Calculated properties

formula  symmetry  case  theory  atomic volume [Å³/atom]
Ba5SrLa2Sn8  No. 139  -  r2SCAN  35.9
Fe5RuPd4  No. 65  -2% (100) biaxial strain  PBEsol  12.7